crystal  symmetry  method  result
Hf3Mn2Co  Pmmm  r2SCAN  resistivity times mean free path along worst axis 23.9 ×10⁻¹⁶ Ω m²; spin polarisation of current 18 %
CuSe2  P63/mmc  r2SCAN  resistivity times mean free path along worst axis 18.1 ×10⁻¹⁶ Ω m²
Sc5In3  P63/mcm  r2SCAN  resistivity times mean free path along worst axis 29.1 ×10⁻¹⁶ Ω m²
orthorhombic ScRuCuAl  Pmmm  r2SCAN  resistivity times mean free path along worst axis 13.2 ×10⁻¹⁶ Ω m²
monoclinic Mg₃Cu₄Zn₂  C2/m  r2SCAN  resistivity times mean free path along worst axis 11.0 ×10⁻¹⁶ Ω m²
orthorhombic CaAu₄Si₂  Cmmm  r2SCAN  resistivity times mean free path along worst axis 12.4 ×10⁻¹⁶ Ω m²
V2Pd9Sn  P4/mmm  r2SCAN  resistivity times mean free path along worst axis 103 ×10⁻¹⁶ Ω m²
orthorhombic Y₃Cu₄Zn₄  Immm  r2SCAN  resistivity times mean free path along worst axis 17.4 ×10⁻¹⁶ Ω m²
monoclinic Ti₆VGa₅  P2/m  r2SCAN  resistivity times mean free path along worst axis 70.3 ×10⁻¹⁶ Ω m²
tetragonal CrCo₂Zn  P4/mmm  r2SCAN  resistivity times mean free path along worst axis 20.1 ×10⁻¹⁶ Ω m²
Ba4N2F  R-3m  r²SCAN+rVV10  resistivity times mean free path along worst axis 259 ×10⁻¹⁶ Ω m²
Mg2IrSn  P63/mmc  r2SCAN  resistivity times mean free path along worst axis 37.0 ×10⁻¹⁶ Ω m²
FeNi5  Cmmm  r2SCAN  resistivity times mean free path along worst axis 9.30 ×10⁻¹⁶ Ω m²; spin polarisation of current 64 %
Ca8CuSn2  C2/m  r2SCAN  resistivity times mean free path along worst axis 67.4 ×10⁻¹⁶ Ω m²
tetragonal CoPd₉Cu₂  P4/mmm  r2SCAN  resistivity times mean free path along worst axis 9.01 ×10⁻¹⁶ Ω m²; spin polarisation of current 34 %
hexagonal Hf₃RhPd₂Al₃  P-62m  r2SCAN  resistivity times mean free path along worst axis 29.3 ×10⁻¹⁶ Ω m²
rhombohedral Y₂Ru₃Pt  R-3m  r2SCAN  resistivity times mean free path along worst axis 67.0 ×10⁻¹⁶ Ω m²
orthorhombic Mn₃Ni  Pmmn  r2SCAN  resistivity times mean free path along worst axis 101 ×10⁻¹⁶ Ω m²
orthorhombic Mg₈AgAl₂  Immm  r2SCAN  resistivity times mean free path along worst axis 17.2 ×10⁻¹⁶ Ω m²
tetragonal CoRh₅Zn₄  P4/mmm  r2SCAN  resistivity times mean free path along worst axis 41.2 ×10⁻¹⁶ Ω m²
rhombohedral Mg₃Rh₂In₂  R-3m  r2SCAN  resistivity times mean free path along worst axis 20.0 ×10⁻¹⁶ Ω m²
rhombohedral Tl₃RhO₆  R-3  r2SCAN  resistivity times mean free path along worst axis 353 ×10⁻¹⁶ Ω m²
YIrGa3  P21/m  r2SCAN  resistivity times mean free path along worst axis 37.7 ×10⁻¹⁶ Ω m²
hexagonal NbIrP  P-62m  r2SCAN  resistivity times mean free path along worst axis 33.4 ×10⁻¹⁶ Ω m²
trigonal ScZrCu₂Sn₂  P3m1  r2SCAN  resistivity times mean free path along worst axis 25.8 ×10⁻¹⁶ Ω m²
monoclinic Hf₂CuGe  P2₁/m  r2SCAN  resistivity times mean free path along worst axis 22.0 ×10⁻¹⁶ Ω m²
hexagonal Pd₅Al  P-62m  r2SCAN  resistivity times mean free path along worst axis 15.2 ×10⁻¹⁶ Ω m²
La8Co3Ir2  C2/m  r2SCAN  resistivity times mean free path along worst axis 30.4 ×10⁻¹⁶ Ω m²
La4Zn3In5  Pm  r2SCAN  resistivity times mean free path along worst axis 54.7 ×10⁻¹⁶ Ω m²
tetragonal LiAcPt₂In  I-4m2  r2SCAN  resistivity times mean free path along worst axis 19.6 ×10⁻¹⁶ Ω m²
LaNiBC  P4/nmm  r2SCAN  resistivity times mean free path along worst axis 57.0 ×10⁻¹⁶ Ω m²
Ca4Pt2Ag  R-3m  r2SCAN  resistivity times mean free path along worst axis 25.6 ×10⁻¹⁶ Ω m²